DFT results

orthorhombic LaPtSn3 (space group Cmmm); r²SCAN; 450 nm reflectance: 49 %; 550 nm reflectance: 53 %; 633 nm reflectance: 52 %; 650 nm reflectance: 52 %
orthorhombic ZrTiMo14 (space group Cmmm); r²SCAN; width of the hyperbolic region: 0.00 eV; ⟨ε2^inter⟩ (800–2500 nm): 43